DFT results

With PBE+D3, we obtain for a sheet of CaCdCl4 (space group C2/m) (1 layer) an electron affinity (EA) of 3.75 eV.

With DFT (PBEsol), we obtain for Ge2Si3 (space group C2/m) a lattice parameter a of 12.97 Å, a b-axis lattice constant of 3.920 Å and a unit-cell edge length c of 9.576 Å.

With DFT (PBE), we obtain for Sb_{Se} in hexagonal FeSe (space group P6₃/mmc) (1 in every 16 substituted) a N(E) within ~0.4 eV of E_F of 1.114 states/eV per atom, a spin polarization near the Fermi level of -43.35 %, a cell spin magnetic moment of 36.73 μ_B and a largest atomic spin magnetic moment of 2.416 μ_B.

Calculations on the (110) surface of LiAgCl2 (space group P4/mmm) (8.0 Å film) with HSE06@PBE yield a VBM depth below vacuum of 5.99 eV.

With r2SCAN meta-GGA, we obtain for Sc_{Ca} in CaHgGeSb₂ (space group P-6m2) (1 in every 6 substituted) an energy of substitution of 0.12 eV.

With DFT-LDA, we obtain for InGaSe₂ (space group P6₃mc) an average volume per atom of 26.1 Å³ per atom.

Calculations on CdTe with HSE06@PBE yield a calculated bandgap energy of 1.46 eV. In the lab, it shows a band gap of 1.5 eV (zinc blende).

Calculations on a (110) film of TiO₂ (film thickness ~10 Å) with r2SCAN meta-GGA yield an electron affinity (EA) of 6.00 eV.